LDA predicts that GeSc2STe3 (space group R3m) (remark: doubtful: it includes the strain energy of another functional's geometry) has a formation energy of -1.05 eV/atom.
r2SCAN gives Rb2PdS2 (space group Immm) (+0.5% uniaxial strain along [100]) a lattice constant a of 3.671 Å, a lattice constant b of 7.352 Å, a lattice constant c of 9.840 Å, a density of 4.271 g/cm³, a mean distance to the nearest neighbour of 2.789 Å and a shortest distance from S to its first shell of neighbours of 2.394 Å.
TM gives MgPt2ScY (space group I-4m2, No. 119) a volume of 20.5 Å³/atom.
r2SCAN gives ordered Mg0.8Zn0.2Te (space group I-4m2, No. 119) a mean electron effective mass of 0.21 m_e.
HSE06 gives GaHfPt2 (space group P63/mmc, No. 194) (+1.5% equibiaxial strain in (11-20), other strain components zero) a lowest optical phonon at the zone centre (negative if imaginary) of 58.33 cm⁻¹.
HSE06 predicts that HfS4Sr2 (space group Pbam, No. 55) (ε_[010] = +0.5%, uniaxial) has a theoretical band gap of 2.44 eV.
r2SCAN predicts that AlBi2Ga2P (space group Imm2, No. 44) (remark: metallic, and in good metals electrons carry most of the heat; the lattice part leaves out scattering by electrons, so may be too high) has a lowest optical phonon at the zone centre (negative if imaginary) of 36.76 cm⁻¹, a mean lattice thermal conductivity at 300 K of 9.941 W/(m K) and a mean lattice thermal conductivity at 300 K with a single isotope of each element of 9.985 W/(m K).
r2SCAN predicts that B2GaInP3Sb (space group Cm, No. 8) has a mean distance from the P site to its first shell of neighbours of 2.150 Å.